Q: What does r²SCAN ΔSCF on r²SCAN+rVV10 geometries give for a surface Ru atom (bonded to 9 Ru, and to C of the adsorbate; 0.2 Å above the adsorbate-free surface's top heavy atom; one of 2 alike) beside the adsorbed product of the step W(CO)6 → W(CO)5* + CO* on bare Ru(0001) (coverage 0.99 per nm²) (remark: its lab check passed, but had no case like this; the product may have lower forms)?
A: The E<sub>B</sub>(Ru 3d5/2) (E<sub>F</sub> = 0, calibrated to one experimental line) is 279.66 eV, the Ru 3d5/2 binding energy shift relative to the substrate peak is -0.33 eV, the initial-state component of the Ru 3d5/2 binding energy shift with respect to the substrate line is -0.31 eV and the final-state contribution to the Ru 3d5/2 core-level shift relative to the substrate peak is -0.02 eV.